Al3Ag2La (10-10) surface (P6/mmm, #191) by the study of adsorption in HSE06+D4 (starting from r2SCAN's structures) -> energy of adsorption of COOH from the D4-corrected HSE06 hybrid functional -2.12 eV, energy of adsorption of HCOO from the D4-corrected HSE06 hybrid functional -3.31 eV, E_ads(COOH) − E_ads(HCOO) (HSE06+D4) 1.189 eV